Computed values

the surface reaction Mo(CO)<sub>2</sub>_ads → Mo(CO)_ads + CO_ads on Mo(110) with a N precoverage of 10.7 × 10¹⁴ atoms/cm² (periodic surface cell of 1.12 square nanometres) was studied in rev-vdW-DF2 (remark: the layer has a lower arrangement that the search missed; the barrier may be too high, as the path starts above the reactants' lowest state; the surface itself rearranges; the layer rearranges into a higher form than its reference, and a lower one may exist), where its Mo-O distance in the transition state (breaking bond) equals 3.06 Å, its magnitude of the transition state's imaginary frequency (rigid slab) equals 57 cm-1, its net Bader charge on the adsorbate in the transition state equals 0.93 e and its zero-point correction to the forward barrier equals -0.02 eV.